Simulation summary

Compound  Symmetry  System  Theory  Volume [Å³/atom]
Si₃GeSn₂  No. 119  -  GFN1-xTB (tight binding)  25.7
Ag₄Pt₂GaSi  No. 187  -  HISS  17.3
MgRuO₄  No. 13  -  r2SCAN+rVV10  10.5
ordered AuBr₀.₅I₀.₅  No. 113  uniaxially strained by -0.5% along [110]  HSE06+D3(BJ)  28.9